wurtzite-phase Al0.67Sc0.33N(0001) layer between two platinum (111) contacts held at the same potential, 8 cation planes thick, ordered alloy with zigzag chains of the rarer cation, fcc Pt strained to fit the film, abrupt single-domain model, polarized from bottom to top, with one added N atom in the layer of cation plane 2 from the bottom, one per 55 Å², neutral cell by PBEsol with a finer k-mesh on r2SCAN+rVV10 geometries (remark: not checked against measurements) → added-N formation energy with N2 at 0 K as reference, no corrections 2.46 eV